BeAl2GeN4 in I-42m | r2SCAN meta-GGA | formation energy from the elements: -1.16 eV/atom
TaRbSBr4 in No. 5 | HSE06+D3 | formation energy from the elements: -1.27 eV/atom